compound & method & remark & interfacial binding energy (E$_b$) [meV/Å^2] & d$_{int}$ [Å] & interfacial dipole [eV] \\
\hline
PtSeTe/SnS bilayer & r²SCAN+rVV10 & - & 19.40 & 3.478 & 0.05 \\
Mo$_{0.25}$W$_{0.75}$Te$_2$/MoSTe bilayer & r²SCAN+rVV10 & - & 17.52 & 3.943 & 0.034 \\
In2Se3-tet/ZrNI bilayer & r²SCAN+rVV10 & - & 13.17 & 3.664 & 0.064 \\
GaSe/MoSSe bilayer & r²SCAN+rVV10 & - & 14.53 & 3.576 & -0.028 \\
TeO$_2$/MoTe$_2$ bilayer & r²SCAN+rVV10 & - & 15.93 & 3.356 & -0.051 \\
GaSe/antimonene bilayer & r²SCAN+rVV10 & - & 11.12 & 3.757 & -0.053 \\
ZnPS$_3$/InSe bilayer & r²SCAN+rVV10 & - & 12.42 & 3.522 & -0.038 \\
Mo0.25W0.75S2 on HfSeS & r²SCAN+rVV10 & - & 15.80 & 3.353 & -0.025 \\
SbI$_3$/MoTe$_2$ bilayer & r²SCAN+rVV10 & - & 12.53 & 3.843 & -0.008 \\
PtSe$_2$/SnS bilayer & r²SCAN+rVV10 & - & 19.63 & 3.257 & 0.264 \\
GeS/BiOI bilayer & r²SCAN+rVV10 & - & 14.29 & 3.491 & 0.089 \\
WTe$_2$/PtS$_2$ bilayer & r²SCAN+rVV10 & - & 16.27 & 3.602 & -0.209 \\
PtSTe/MoSSe bilayer & r²SCAN+rVV10 & - & 16.01 & 3.752 & -0.053 \\
GeSe/SnS$_2$ bilayer & r²SCAN+rVV10 & unreliable, as it has next to no gap & 16.98 & 3.273 & -0.406 \\
WSe$_2$/CdI$_2$ bilayer & r²SCAN+rVV10 & - & 12.69 & 3.699 & 0.051 \\
PbBi$_2$Te$_4$/SnS$_2$ bilayer & r²SCAN+rVV10 & - & 13.21 & 3.385 & -0.168 \\
ZrSeS/HfS$_2$ bilayer & r²SCAN+rVV10 & - & 13.57 & 3.326 & 0.007 \\
PtTeS on WTeSe & r²SCAN+rVV10 & unreliable, as it has next to no gap & 16.80 & 3.333 & 0.264 \\
BiI3 on GeSe & r²SCAN+rVV10 & - & 13.66 & 3.51 & -0.045 \\
PtTeSe/PtSeTe bilayer & r²SCAN+rVV10 & - & 15.34 & 3.509 & 0.328 \\
SiH/SnSe$_2$ bilayer & r²SCAN+rVV10 & unreliable, as it has next to no gap & 8.21 & 2.715 & -0.083 \\
WSeTe on phosphorene & r²SCAN+rVV10 & - & 19.15 & 3.703 & -0.15 \\
MoSeTe on MoTeS & r²SCAN+rVV10 & unreliable, as it has next to no gap & 18.22 & 3.588 & -0.223 \\
GaTe/Bi$_2$Te$_3$ bilayer & r²SCAN+rVV10 & - & 12.82 & 3.718 & -0.071 \\